First-principles data

Formula & Case & Functional & Remark & Result \\
\hline
bare W(110) vs. amorphous Si$_{3}$N$_{4}$ (4.3 nm⁻² NH$_{2}$, 4.3 nm⁻² NH) & initial uptake of tetrakis(dimethylamido)hafnium after the inhibitor (dimethylamino)trimethylsilane (100 Pa; a full layer wherever it stays), precursor at 10 Pa & transition-state theory on rev-vdW-DF2//r2SCAN+rVV10 (no better than guessing on published processes) & this method missed its lab check on sticking probabilities; first steps on ideal surfaces, not a film's selectivity; one patch of a glass that a learned potential made; the slab has a lower form; this approach missed its lab check on selectivity; uptake on W(110) may be too high & log10 of the uptake rate on W(110) over that on Si3N4 (150 °C) -11.0; log10 of the uptake rate on W(110) over that on Si3N4 (250 °C) -8.9; log10 of the uptake rate on W(110) over that on Si3N4 (350 °C) -7.5 \\
wurtzite GaN alloyed with La at 16.7% of the cation sites & (0001) film at +2% biaxial strain, one quasi-random Ga40La8N48 cell & r2SCAN+rVV10 & the same calculation in HSE06 missed its lab check & calculated band gap (counting any defect levels) 1.60 eV \\
monoclinic-phase HfO$_{2}$(-111) without adsorbates & one impact of a neutral 5 eV Cl atom, incident along the normal, aimed at a point 0.1 Å from the highest Hf atom, on a line that passes 1.69 Å from O at the top and 0.10 Å from Hf 0.9 Å below the top, slab at 0 K, depths below the host's highest atom, negative above it & r2SCAN molecular dynamics & one trajectory, not a mean & kinetic energy of the projectile (at 1.3 fs) 5.09 eV; kinetic energy of the projectile (at 13.2 fs) 5.21 eV; kinetic energy of the projectile (at 24.9 fs) 5.54 eV; kinetic energy of the projectile (at 36.2 fs) 5.86 eV; kinetic energy of the projectile (at 51 fs) 0.62 eV; kinetic energy of the projectile (at 53.2 fs) 0.05 eV \\
gas-phase dissociation BEt2 → BEt + C2H5 & - & ωB97M-V//ωB97X-D3(BJ) & not checked against measurements & bond dissociation energy at 0 K 3.00 eV \\